First-principles data

Y2GeSiO7 (C2/m) was studied in PBEsol, where its shortest Ge–neighbor distance in the first coordination shell equals 1.736 Å and its longest Ge–neighbour distance in the first coordination sphere equals 1.754 Å.
GeSi2O6 (C2) (+2.4% uniaxial strain along [001]) was studied in PBEsol (remark: doubtful), where its shortest Ge–neighbor distance in the first coordination shell equals 1.741 Å and its longest Ge–neighbour distance in the first coordination sphere equals 1.745 Å.